[LDA] Zr2SSe3, two-dimensional crystal, lattice fixed to that of Sn2SSe3: calculated smallest direct gap = 0.545 eV
[r2SCAN] LuB4 (No. 127): density = 7.412 g/cm^3, mean NN distance = 1.877 angstrom, cell length a = 7.020 angstrom, c-axis length = 3.968 angstrom, mean distance d_avg of the 18 nearest atoms from the Lu site = 2.785 angstrom; vs experimental value: density = 7.37 g/cm³ (X-ray lattice parameters), a = 6.98 Å (tetragonal)
[PBEsol] Fe2RhPt3Ni2 (Cmmm): mean density of states in a window of roughly ±0.2 eV centred on E_F = 0.816 states/eV per atom, spin polarization near the Fermi level = -29.32 %, largest single-site spin moment (m_max) = 3.072 μ_B
[PET-OMAD-S (machine-learned potential)] cubic ZnS: energy relative to the P63mc (form 1) phase = -0.28 meV atom⁻¹
[PBE] BeY3PS4 (No. 215), (001) plane strained biaxially by -3%: elastic strain energy = 13.52 meV atom⁻¹, mean in-plane stress σ_∥ (positive = tensile) = -3.182 GPa
[r2SCAN] CsLiTa2O6 (P4/mmm), on the lattice of RbLiTa2O6: calculated bandgap = 2.45 eV
[PBE] SnGe3HfSiN8 (No. 6): m_e* = 0.27 mₑ
[LDA] cubic Hf3N4 (I-43d): harmonic average of the effective mass of holes over crystal directions = 0.655 mₑ
[PET-OMat-S (machine-learned potential)] AgCuNiSn (Pmm2): G_VRH = 22.30 GPa, modulus of elasticity (Hill average) = 62.62 GPa, Poisson's ratio ν_H in the Hill approximation = 0.404, polycrystalline longitudinal elastic wave velocity v_l = 3.846 km/s, transverse acoustic velocity v_T in polycrystalline form = 1.544 km/s, Debye temperature Θ_D from the average sound velocity = 208.9 K
[PBEsol] MgScSe2I (No. 119): m_e* = 0.59 mₑ
[LDA] NbZrGe2O8 (No. 25) (remark: doubtful): mean density of states in a window of roughly ±0.4 eV centred on E_F = 0.198 states/eV per atom
[RPBE] Co5Cu (No. 189): net magnetization = 1.32 μ_B/atom